DFT results

TASK predicts that YGaO3 (space group P4mm) (on the lattice of BiGaO3) has an electron band mass of 0.38 m0.
PBEsol gives MnCrF5 (space group C2/c) (remark: doubtful) an electron band mass of 1.80 m0.